{"formula": "Al2O3", "case": "knocked-on oxygen atom, corundum, PKA CN = 4 (Al), N = 190 atoms, T = 0 K, impulse ~3° off [0001] and 49° off a PKA→ligand vector, impact parameter b = 0.3 Å for the O atom 4.3 Å ahead, one MD run with E_PKA = 35.7 eV", "xc": "HSE06 on r2SCAN geometries", "remark": "not checked against measurements", "E_stored (relaxed defect configuration) [eV]": 11.24}
{"formula": "SiC", "sg": "F-43m", "case": "recoiling C atom, bonded to 4 Si, 184-atom cell at 0 K, kicked about 3° off [100], 52° from pointing at a bonded neighbour, on a line that passes 0.2 Å from the C atom 4.3 Å ahead, one trajectory after a recoil of 18.8 eV", "xc": "r²SCAN", "remark": "not checked against measurements", "E_stored (relaxed defect configuration) [eV]": 11.54}
{"formula": "MgO", "sg": "Fm-3m", "case": "recoiling O atom, bonded to 6 Mg, 184-atom cell at 0 K, kicked along [0.59 -0.85 -1], 46° from pointing at a bonded neighbour, on a line that passes 0.8 Å from the Mg atom 3.5 Å ahead, one trajectory after a recoil of 35.7 eV", "xc": "r²SCAN", "remark": "not checked against measurements", "E_stored (relaxed defect configuration) [eV]": 10.05}
{"formula": "HfO2", "case": "knocked-on hafnium atom, monoclinic baddeleyite structure, axes a < b < c, β = 99°, bonded to 7 O, 192-atom cell at 0 K, kicked about 3° off [100], 33° from pointing at a bonded neighbour, on a line that passes 1.1 Å from the O atom 1.7 Å ahead, one trajectory after a recoil of 14.3 eV", "xc": "HSE06 on r2SCAN geometries", "remark": "not checked against measurements", "E_stored (relaxed defect configuration) [eV]": 2.86}
{"formula": "Si2N2O", "case": "knocked-on oxygen atom, sinoite phase, lattice parameters c < b < a, knock-on atom bound to 2 Si, supercell of 200 atoms at 0 K, launched with 13.1 eV in the [0.31 -1 -0.4] direction, 80° from head-on toward a bonded neighbour, N atom 4.1 Å ahead and 0.8 Å off the launch line, single run", "xc": "RPBE on r2SCAN geometries", "remark": "not checked against measurements", "E_stored (relaxed defect configuration) [eV]": 6.79}
{"formula": "C", "sg": "Fd-3m", "case": "recoiling C atom, bonded to 4 C, 184-atom cell at 0 K, kicked along [-1 -0.32 -0.49], 54° from pointing at a bonded neighbour, on a line that passes 0.4 Å from the C atom 2.9 Å ahead, one trajectory after a recoil of 42.8 eV", "xc": "PBEsol on r2SCAN geometries", "remark": "not checked against measurements; run without spin, though a magnetic state lies lower", "E_stored (relaxed defect configuration) [eV]": 19.63}
{"formula": "Ge", "sg": "Fd-3m", "case": "knocked-on germanium atom, 4-fold coordinated by Ge, 144 atoms in the cell, 0 K, knock-on direction ≈3° from [-1-1-1] and 69° from an outward bond vector, Ge atom 4.2 Å ahead and 2.1 Å off that line, one run with recoil energy 9.95 eV", "xc": "PBEsol on r2SCAN geometries", "remark": "not checked against measurements", "E_stored (relaxed defect configuration) [eV]": 4.45}
{"formula": "Si3N4", "case": "knocked-on nitrogen atom, β phase of Si3N4, site on a 3-fold axis coordinated by 3 Si, 182 atoms, T = 0 K, one 32.6 eV recoil event directed about 3° from [11-20] and at 22° to a bond vector from the site, aimed 0.2 Å wide of the N atom 4.8 Å ahead", "xc": "HSE06 on r2SCAN geometries", "remark": "not checked against measurements", "E_stored (relaxed defect configuration) [eV]": 9.73}
{"formula": "AlN", "sg": "P63mc", "case": "recoiling N atom, wurtzite structure, bonded to 4 Al, 192-atom cell at 0 K, kicked along [0.19 0.81 -1 0.17], 14° from pointing at a bonded neighbour, on a line that passes 0.4 Å from the Al atom 1.8 Å ahead, one trajectory after a recoil of 61.6 eV", "xc": "PBEsol on r2SCAN geometries", "remark": "not checked against measurements", "E_stored (relaxed defect configuration) [eV]": 8.83}
{"formula": "SiO2", "case": "knocked-on oxygen atom, α-quartz type, PKA coordinated by 2 Si, 180-atom supercell, 0 K, recoil direction [1 -0.75 -0.25 0.2], 66° from the direction to a bonded neighbor, impact parameter 1.4 Å with the O atom 3.0 Å ahead, PKA energy 17.2 eV, single trajectory", "xc": "RPBE on r2SCAN geometries", "remark": "not checked against measurements", "E_stored (relaxed defect configuration) [eV]": 7.37}
{"formula": "GaAs", "sg": "F-43m", "case": "knocked-on arsenic atom, E_PKA = 27.1 eV, one run, T = 0 K, 144 atoms, CN = 4 (Ga), initial velocity ≈3° off [110] and 33° off the PKA→bonded neighbor vector, impact parameter b = 0.2 Å to As 4.0 Å ahead", "xc": "RPBE on r2SCAN geometries", "remark": "not checked against measurements", "E_stored (relaxed defect configuration) [eV]": 7.09}
{"formula": "SiGe", "sg": "F-43m", "case": "knocked-on germanium atom, 17.2 eV PKA bonded to 4 Si, 144-atom supercell, 0 K, recoil along [-0.08 -1 -0.75], 33° from the direction to a bonded neighbor, impact parameter 0.6 Å relative to the Ge atom 3.9 Å ahead, single trajectory", "xc": "RPBE on r2SCAN geometries", "remark": "not checked against measurements", "E_stored (relaxed defect configuration) [eV]": 2.67}